Calculated properties

Task: estimate the GGA-PBEsol result for rhombohedral Pd<sub>2</sub>SnPbF<sub>12</sub> (R-3m).
Answer: average electron effective mass 0.59 m₀

Task: estimate the TASK result for In2Al2GaP3S3 (Pmm2).
Answer: average electron effective mass 0.29 m₀

Task: estimate the optB88-vdW result for monoclinic BaTa<sub>2</sub>Se<sub>3</sub>S<sub>3</sub> (Cm).
Answer: average electron effective mass 0.85 m₀

Task: estimate the optB88-vdW result for a two-dimensional (2D) nanosheet of monoclinic ZrPt<sub>2</sub>Se<sub>5</sub>Te (Cm) (1 ML).
Answer: average electron effective mass 0.50 m₀

Task: estimate the DFT-LDA result for monoclinic Mg<sub>2</sub>Al<sub>3</sub>GaTe<sub>8</sub> (C2).
Answer: average electron effective mass 0.44 m₀

Q: What does HSEsol give for trigonal InCdTiCl<sub>6</sub> (P312)?
A: The average electron effective mass is 2.22 m₀.

Q: What does vdW-DF3-opt2 give for orthorhombic BaSr<sub>3</sub>Ni<sub>2</sub>H<sub>8</sub> (Amm2)?
A: The average electron effective mass is 0.34 m₀.

Q: What does GGA-PBEsol give for trigonal BaBi<sub>2</sub>O<sub>6</sub> (P-31m)?
A: The average electron effective mass is 0.44 m₀.

Task: estimate the r2SCAN meta-GGA result for monoclinic Ba<sub>2</sub>Sr<sub>3</sub>SnS<sub>6</sub> (C2) (remark: doubtful).
Answer: average electron effective mass 0.47 m₀

Q: What does HSE06+D3(BJ) give for a two-dimensional (2D) nanosheet of monoclinic Bi<sub>5</sub>SbS<sub>3</sub>Te<sub>6</sub> (Cm) (1 ML)?
A: The average electron effective mass is 0.15 m₀.

Q: What does GGA-PBEsol give for rhombohedral CdHgZn<sub>3</sub>Te<sub>5</sub> (R3m)?
A: The average electron effective mass is 0.04 m₀.

Q: What does DFT-LDA give for Sr2MgBiP (Cmc21)?
A: The average electron effective mass is 0.10 m₀.

Task: estimate the r2SCAN+SOC result for triclinic Ag<sub>2</sub>Zn<sub>2</sub>AlGaSe<sub>6</sub> (P1).
Answer: average electron effective mass 0.12 m₀

Task: estimate the N12 result for rhombohedral Sc<sub>5</sub>AgSe<sub>6</sub>S<sub>2</sub> (R3m).
Answer: average electron effective mass 0.63 m₀

Task: estimate the r2SCAN+rVV10 result for rhombohedral BaCaBiBr (R-3m).
Answer: average electron effective mass 0.66 m₀

Q: What does GGA-PBEsol give for cubic Rb<sub>3</sub>CoH<sub>6</sub> (Fm-3m)?
A: The average electron effective mass is 0.69 m₀.

Q: What does BLYP give for Cd4HgS2Se3 (R3m) (remark: doubtful: the gap is so narrow that the bands may be inverted)?
A: The average electron effective mass is 0.04 m₀.

Task: estimate the TASK result for rhombohedral Sn<sub>2</sub>PtS<sub>6</sub> (R-3).
Answer: average electron effective mass 0.96 m₀

Task: estimate the GGA-PBEsol result for trigonal Ba<sub>2</sub>SeH<sub>2</sub> (P-3m1).
Answer: average electron effective mass 0.63 m₀

Task: estimate the r2SCAN meta-GGA result for GaAl4Sb5 (I-4m2).
Answer: average electron effective mass 0.17 m₀

Q: What does GGA-PBEsol give for hexagonal Na<sub>3</sub>Ba<sub>3</sub>SbBi<sub>2</sub> (P-62m)?
A: The average electron effective mass is 0.13 m₀.

Q: What does r2SCAN+D3(BJ) give for a two-dimensional (2D) nanosheet of rhombohedral CdCl<sub>2</sub> (R-3m) (5 monolayers)?
A: The average electron effective mass is 0.38 m₀.

Task: estimate the r2SCAN meta-GGA result for Cs4SrCaMg2Bi4 (I-42m).
Answer: average electron effective mass 0.14 m₀

Task: estimate the r2SCAN+D3(BJ) result for monoclinic AsPN<sub>2</sub>F<sub>4</sub> (Cm).
Answer: average electron effective mass 0.83 m₀

Task: estimate the GGA-PBEsol result for monoclinic Cs<sub>3</sub>Ag<sub>2</sub>I (C2/c) (remark: doubtful).
Answer: average electron effective mass 0.74 m₀

Task: estimate the HSE06 hybrid DFT result for orthorhombic ZnSnP<sub>2</sub> (Fdd2).
Answer: average electron effective mass 0.11 m₀

Task: estimate the GGA-PBEsol result for tetragonal Rb<sub>4</sub>IrO<sub>4</sub> (I4/m) (remark: not the ground state; doubtful: the gap is so narrow that the bands may be inverted).
Answer: average electron effective mass 3.71 m₀

Q: What does mBEEF give for In2HfSiO7 (Cm)?
A: The average electron effective mass is 0.45 m₀.

Task: estimate the TASK result for cubic IrSbTe (P2<sub>1</sub>3).
Answer: average electron effective mass 2.04 m₀

Task: estimate the GGA-PBEsol result for orthorhombic BaMgCdPAs (Cmc2<sub>1</sub>).
Answer: average electron effective mass 0.42 m₀

Q: What does GGA-PBEsol give for orthorhombic LiCd<sub>2</sub>GaSe<sub>2</sub>S<sub>2</sub> (Fmm2)?
A: The average electron effective mass is 0.17 m₀.

Q: What does r2SCAN meta-GGA give for Sn5SiN8 (Pm)?
A: The average electron effective mass is 0.17 m₀.